dissociative electron attachment to gas-phase ZrHF3 yielding F⁻ and ZrHF2 was studied in B2GP-PLYP-D3(BJ)//ωB97X-D3(BJ) (remark: not checked against measurements), where its thermodynamic energy threshold E_thr at 0 K equals 3.48 eV.

Within rev-vdW-DF2, H2 adsorbed on Ru(0001), with a quarter layer of O in hcp hollows (2×2) (coverage 0.99 per nm², intact) (remark: partly dissociated, with a bond stretched by over 18%) is found to have a shortest interfacial H-Ru bond, adsorbate H to substrate Ru of 1.78 Å.